DFT results

Q: What does r2SCAN+rVV10 give for a 5-atom Ta cluster on TiN(111) terminated by a complete O layer at the positions of the next N layer (adsorbed without reacting with the surface) (remark: this method missed its lab check; a larger cell may hold a lower, longer shape; rests on an intact structure that is metastable against reacting with the surface; an idealized termination; the flat form isn't level)?
A: The energy of the heaped or upright form less the flat-lying form is -1.04 eV.

Q: What does r2SCAN+rVV10 give for Au_5 cluster adsorbed on bare tetragonal W2N(001) adopting the β-Mo2N structure (adsorbed without reacting with the surface) (remark: this method missed its lab check; the slab's magnetism may be an artefact; the surface is metastable, as it has a lower form)?
A: The energy of the heaped or upright form less the flat-lying form is 2.26 eV.